First-principles data

We ran PBEsol on Zr-alloyed BaTiO3 perovskite with 5 Zr on the Ti sublattice per 8 formula units (one quasi-random realization, no residual stress) (remark: not checked against measurements) and found that its formation energy relative to 0.375 perovskite BaTiO3 + 0.625 perovskite BaZrO3 is 37.1 meV per formula unit.